{"compound": "Ga3AlSe2S2", "space_group": "P3m1", "system": "neutral V_{Al} defect, 32-atom simulation cell", "method": "r2SCAN+D4", "remark": "doubtful", "cell spin magnetic moment [μ_B]": 1}
{"compound": "CoPt3Ni3", "system": "thin (010)-oriented layer, thickness: approx. 7 Å, indexing: ordered cell, substitution: Ru for outermost Pt", "method": "GGA-PBEsol", "magnetic moment [Bohr magnetons per atom]": 0.76}
{"compound": "HgZnTe2", "space_group": "Pmn21", "system": "(100) surface, 6.6 Å film", "method": "HSE", "surface energy σ [J m-2]": 0.20}
{"compound": "Sc2AsTe", "space_group": "R-3m", "system": "Br_{Te} defect, site fraction 1/7", "method": "MS-PBEl", "remark": "doubtful: it includes the strain energy of another functional's geometry", "substitutional energy [eV]": 0.44}
{"compound": "MgZn2Te3", "space_group": "Cmc21", "method": "r²SCAN", "V/N [Å^3/atom]": 30.3}
{"compound": "Nb2Sn3S10", "space_group": "C2/m", "method": "rev-vdW-DF2", "V/N [Å^3/atom]": 22.6}
{"compound": "ScNi6Ge4", "space_group": "P-6m2", "system": "Bi_{Ge} defect (9-fold site), site fraction 1/12", "method": "r²SCAN", "remark": "doubtful: the average over energy may be far from the value at the Fermi level itself, and can even change the other way", "electronic DOS in a window of about ±0.4 eV centered on the Fermi energy [states/eV per atom]": 0.509}
{"compound": "Hf4Co7Ge6", "space_group": "Im-3m", "system": "vanadium-on-Co substitution (6-fold site), 14.3% V doping", "method": "r2SCAN+SOC", "remark": "doubtful: the average over energy may be far from the value at the Fermi level itself, and can even change the other way", "electronic DOS in a window of about ±0.4 eV centered on the Fermi energy [states/eV per atom]": 0.699}
{"compound": "NbW2S3Te3", "space_group": "Cm", "method": "optB86b-vdW", "calculated E_gap [eV]": 0.00}
{"compound": "SnGe3", "space_group": "I-42d", "system": "Sb_{Sn} defect, site fraction 1/8", "method": "r²SCAN", "substitutional energy [eV]": 0.64}
{"compound": "YCuSe2", "space_group": "P3m1", "system": "(11-20) surface, 6.1 Å film", "method": "r²SCAN", "ionization potential (IP) [eV]": 4.69}
{"compound": "ScGeTe4", "space_group": "Cmc21", "method": "r2SCAN+rVV10", "unit-cell edge length a [Å]": 3.951, "lattice parameter b [Å]": 16.07, "c-axis length [Å]": 11.26, "density ρ [g/cm3]": 5.833, "mean nearest-neighbor separation [Å]": 2.738, "average layer spacing d_avg [Å]": 8.037}
{"compound": "TlPS3", "space_group": "Immm", "system": "(110) slab, d_slab = 5.1 Å", "method": "optB88-vdW", "calculated lowest direct band-gap energy E_dir [eV]": 1.942}
{"compound": "Ti2Mo2Ru", "space_group": "I4/mmm", "system": "(110) slab, d_slab = 8.7 Å", "method": "HSE", "calculated E_gap [eV]": 0.00}
{"compound": "SrSn2Te3", "space_group": "Immm", "system": "(100) slab, d_slab = 9.1 Å", "method": "GGA-PBEsol", "E_vac − E_CBM [eV]": 3.29}
{"compound": "IrGa2O6", "space_group": "Pnnm", "method": "GGA-PBEsol", "bulk modulus B0 [GPa]": 135}